Calculated properties

a-InGaZnO₄ (low density, 5.53 g/cc), Ga atom (bonded to 4 O; 3.49 Å from the defect) at interstitial H (charge -1; as H on metal; nearest metals Ga at 1.5 Å, Ga at 2.7 Å, Ga at 2.8 Å, Ga at 3.2 Å and Zn at 3.3 Å) by r2SCAN meta-GGA (remark: not checked against measurements; a learned potential made the glass; usually not the lowest form at this charge; includes a lasting rearrangement of the glass; without the cell's charged background, about 0.2 eV higher per unit of positive charge; with the core hole its sign may differ) → initial-state contribution to the Ga 1s binding energy shift from the average over Ga atoms in the defect-free film 0.06 eV, initial-state gallium 1s core-electron binding energy minus that of the same atom without the defect 0.07 eV
amorphous In-Ga oxide (In:Ga = 1:1), Ga atom (bonded to 5 O; to 4 O without the defect; 3.14 Å from the defect) at interstitial H (charge -1; as a hydroxyl; nearest metals In at 2.4 Å, Ga at 2.6 Å, In at 2.8 Å, Ga at 3.1 Å and Ga at 3.3 Å) by r2SCAN meta-GGA (remark: not checked against measurements; a learned potential made the glass; metals trap two of the electrons, and in HSE06 such forms are almost never as stable as charge +1; without the cell's charged background, about 0.2 eV higher per unit of positive charge; with the core hole its sign may differ) → initial-state contribution to the Ga 1s binding energy shift from the average over Ga atoms in the defect-free film -0.36 eV, initial-state gallium 1s core-electron binding energy minus that of the same atom without the defect -0.21 eV